First-principles data

Q: What does r2SCAN meta-GGA give for the Co5Ge3(1 1 0) surface (space group Cmmm) (outermost layer CoGe, subsurface Co)?
A: The work function is 4.51 eV.

Task: estimate the r2SCAN+rVV10 result for the Ba4InO(1 0 0) surface (space group Cmcm) (outermost layer Ba4InO, subsurface Ba4InO).
Answer: work function 2.45 eV